{"compound": "wurtzite ZnO co-doped with Na (25% of cation sites) and Al (25% of cation sites)", "system": "fully relaxed, single Zn₂₄Na₁₂Al₁₂O₄₈ SQS", "method": "r2SCAN+rVV10", "effective coordination number of Zn": 3.7, "mean bond length of Zn [Å]": 1.961, "effective coordination number of Na": 4.0, "mean bond length of Na [Å]": 2.204, "effective coordination number of Al": 3.7, "mean bond length of Al [Å]": 1.774}
{"compound": "zb-ZnS:Ca with Ca on 4.17% of cation sites", "system": "fully relaxed, single Zn₄₆Ca₂S₄₈ SQS", "method": "r2SCAN+rVV10", "effective coordination number of Zn": 4.0, "mean bond length of Zn [Å]": 2.330, "effective coordination number of Ca": 4.0, "mean bond length of Ca [Å]": 2.627, "effective coordination number of S": 3.9, "mean bond length of S [Å]": 2.335}
{"compound": "rock salt Zn0.67Mg0.33O with Ti on 4.17% of the cation sites and compensating vacancies on 4.17% of the cation sites", "system": "stress-free, one quasi-random Zn28Mg16Ti2O48 cell", "method": "r2SCAN+rVV10", "effective coordination number of Zn": 5.9, "mean bond length of Zn [Å]": 2.119, "effective coordination number of Mg": 5.9, "mean bond length of Mg [Å]": 2.096, "effective coordination number of Ti": 5.9, "mean bond length of Ti [Å]": 1.975}